GW (G0W0@PBE) run on CsRbCl2 (P-3m1) finished: calculated VBM–CBM gap = 7.6 eV
mBJ run on Hg₃Se₂Te (P3m1) finished: calculated VBM–CBM gap = 0.0 eV
r2SCAN run on Al₃PAsSb (P3m1) finished: calculated VBM–CBM gap = 0.8 eV
HSE06 run on TiO2 (P42/mnm), on the lattice of SnO2 finished: calculated VBM–CBM gap = 2.9 eV; vs measured: TiO2 (TiO2(B)): band gap = 3.0 eV (n-type)
HSE06@PBE run on AlN, sheet finished: calculated VBM–CBM gap = 4.1 eV
WC run on MoNb₂CN₂ (P6̄m2) finished: calculated VBM–CBM gap = 0.0 eV
HSEsol run on Li2ThN2 (P-3), at 6 GPa finished: calculated VBM–CBM gap = 3.2 eV
HSE06+D3(BJ) run on wurtzite GaN, (0001) in-plane biaxial strain of -1% finished: calculated VBM–CBM gap = 3.0 eV; vs measured: unstrained GaN (P63mc): band gap = 3.39 eV (bulk)
WC run on LiScS₂ (R3̄m) finished: calculated VBM–CBM gap = 1.3 eV
GW (G0W0@PBE) run on InAlN₂ (P3m1), (0001) in-plane biaxial strain of +1% finished: calculated VBM–CBM gap = 1.7 eV; vs measured: Al0.5In0.5N (alloy, wurtzite, P63mc): optical gap = 2.56 eV (film, sputtered on sapphire, degenerate n-type 10^20-10^21 cm-3, Burstein-Moss shifted)
HSE06@PBE run on 19H-SiC, +1% biaxial strain in (101̄0), no Poisson relaxation finished: calculated VBM–CBM gap = 2.8 eV; vs measured: unstrained SiC (2H): band gap = 3.33 eV (low temperature)
HSE06 run on BaNiO3-type BaZrSe₃ (remark: doubtful: the step to a band edge, which was taken from another method's bands, may not hold here) finished: calculated VBM–CBM gap = 0.0 eV
HSE06 run on WS2 (P63/mmc), +2% biaxial strain in the (0001) plane, other dimensions held finished: calculated VBM–CBM gap = 1.3 eV; vs measured: unstrained WS2 (2H, P63/mmc): band gap = 1.35 eV (single crystal, 300 K, indirect, optical absorption)
PBE0@PBE run on InGa3Se4 (P3m1), +1.5% uniaxial strain along [11-20] finished: calculated VBM–CBM gap = 1.8 eV
r2SCAN run on K₂SrC₂O₆ (R3̄m), lattice parameters set to K₂CaC₂O₆ values finished: calculated VBM–CBM gap = 4.8 eV
r2SCAN run on LaScAl₂O₆ (P3̄m1), +1% biaxial strain in (101̄0), no Poisson relaxation finished: calculated VBM–CBM gap = 3.9 eV
HSE06@PBE run on Ba₂SiGeF₁₂ (C2/m) finished: calculated VBM–CBM gap = 8.5 eV
HSE06@PBE run on SrPbZr2O6 (Pmm2), -1.2% uniaxial strain along [010] (remark: doubtful: the step to a band edge, which was taken from another method's bands, may not hold here) finished: calculated VBM–CBM gap = 4.8 eV
HSE06@PBE run on MgSnS2, sheet, +2% uniaxial strain along a shortest lattice vector finished: calculated VBM–CBM gap = 2.2 eV
HSE06 run on HgTe (P3221) finished: calculated VBM–CBM gap = 0.8 eV; vs measured: HgTe (zincblende, F-43m): band gap = 0.0 eV (298 K, zero-gap, direct)
revPBE+D3(BJ) run on chalcopyrite CuGaS₂ (I4̄2d), initial space group Cc finished: calculated VBM–CBM gap = 0.9 eV; vs measured: band gap = 2.4 eV (chalcopyrite, direct)
HSE06 run on wurtzite MgTe (P6₃mc), +4.5% biaxial strain in (101̄0), no Poisson relaxation finished: calculated VBM–CBM gap = 2.7 eV; vs measured: unstrained MgTe (β, wurtzite, P63mc): band gap = 3.49 eV (direct)
GW (G0W0@PBE) run on GaAlN₂ (P3m1), (0001) in-plane biaxial strain of +2% finished: calculated VBM–CBM gap = 4.0 eV
PBE run on hexagonal La₂O₃ (P3̄m1), (112̄0) in-plane biaxial strain of -1.5% finished: calculated VBM–CBM gap = 3.8 eV; vs measured: unstrained La2O3 (P-3m1): band gap = 6.0 eV